crystal  symmetry  theory  result
monoclinic Sc6Zr3S2O  No. 12  DFT-r2SCAN  avg. distance from O to its 6 NNs 2.270 Å; avg. distance from S to its 6 NNs 2.504 Å
orthorhombic Y8ON5  No. 65  DFT-r2SCAN  avg. distance from O to its 6 NNs 2.444 Å